Simulation summary

two WSSe layers sliding from AbA BcB to AbA CaC stacking, the top one S-W-Se and the bottom one Se-W-S from below, εxx = εyy = +4%, atomic planes listed from the bottom, A/B/C for anions and a/b/c for cations by optB86b-vdW (remark: not checked against measurements; sensitive to the choice of valence shells) => energy of a shear domain wall (Frenkel-Kontorova model) 0.895 eV/nm, energy of a tensile domain wall (Frenkel-Kontorova model) 1.417 eV/nm, width of a tensile domain wall (Frenkel-Kontorova model) 5.69 nm